First-principles data

At the r2SCAN level, an O atom (bonded to 2 In, 1 Ga and 1 Zn; to 1 In, 1 Ga and 1 Zn without the defect; 2.55 Å from the defect) at interstitial H (charge -1; as H on metal; nearest metals In at 1.9 Å, In at 2.0 Å, Zn at 2.5 Å, Ga at 2.7 Å and Zn at 3.1 Å) in a-In–Ga–Zn–O with cation ratio In:Ga:Zn = 2:2:1 (remark: not checked against measurements; a learned potential made the glass; usually not the lowest form at this charge; includes a lasting rearrangement of the glass; without the cell's charged background, about 0.2 eV higher per unit of positive charge; with the core hole its sign may differ) shows an initial-state ΔBE(O 1s) vs. the O mean in the defect-free film of -0.26 eV and a ΔE_B(O 1s, initial state) with respect to the same site in the defect-free cell of 0.02 eV.
According to r2SCAN, an O atom (bonded to 1 In and 3 Zn; 3.21 Å from the defect) at an O vacancy holding two H (charge 0; as two H on metals; the missing O was bonded to 2 In and 2 Zn; nearest metals Zn at 1.9 Å, Zn at 2.3 Å, In at 2.4 Å, In at 2.6 Å and Zn at 2.7 Å) in amorphous In-Zn oxide (In:Zn = 1:3) (remark: not checked against measurements; a learned potential made the glass; includes a lasting rearrangement of the glass; with the core hole its sign may differ) has an initial-state ΔBE(O 1s) vs. the O mean in the defect-free film of 0.06 eV and a ΔE_B(O 1s, initial state) with respect to the same site in the defect-free cell of -0.05 eV.
According to r2SCAN, an O atom (bonded to 3 In and 1 Ga; 3.47 Å from the defect) at interstitial H (charge +1; as a hydroxyl; nearest metals Ga at 2.3 Å, In at 2.6 Å, Ga at 2.6 Å, Zn at 2.7 Å and Ga at 2.9 Å) in amorphous InGaZnO₄ (a-InGaZnO₄) (remark: not checked against measurements; a learned potential made the glass; without the cell's charged background, about 0.2 eV higher per unit of positive charge; with the core hole its sign may differ) has an initial-state ΔBE(O 1s) vs. the O mean in the defect-free film of -0.08 eV and a ΔE_B(O 1s, initial state) with respect to the same site in the defect-free cell of 0.06 eV.
According to r2SCAN, interstitial H (charge +1) in indium zinc oxide (amorphous, 1 In per 5 Zn) (remark: not checked against measurements; a learned potential made the glass; without the cell's charged background, about 0.2 eV higher per unit of positive charge; with the core hole its sign may differ; most sites include a lasting rearrangement of the glass) has a defect-induced change in the average initial-state 1s binding energy of the same non-hydroxyl oxygen atoms within 4 Å of the defect (mean across 8 sites) of 0.04 eV, an initial-state chemical shift of the O 1s binding energy (average for O up to 4 Å from the defect, OH groups excluded, relative to their own defect-free values, lower end of the range over 8 sites) of -0.14 eV and a maximum over 8 defect sites of the mean initial-state O 1s core-level binding-energy shift of non-hydroxyl O atoms within 4 Å of the defect, relative to the same atoms without the defect of 0.15 eV.